Calculated properties

amorphous InGaZnO4 (cooled at 3 K/ps), Ga atom (bonded to 4 O; 3.13 Å from the defect) at interstitial H (charge -1; as H on metal; nearest metals Zn at 1.7 Å, Zn at 1.9 Å, In at 2.2 Å, Ga at 2.7 Å and Ga at 3.1 Å) | r2SCAN meta-GGA (remark: such values missed their lab check; a learned potential made the glass; usually not the lowest form at this charge; includes a lasting rearrangement of the glass) | ⁷¹Ga quadrupole coupling C_Q (eQV_zz/h): 14.2 MHz | electric field gradient asymmetry parameter: 0.65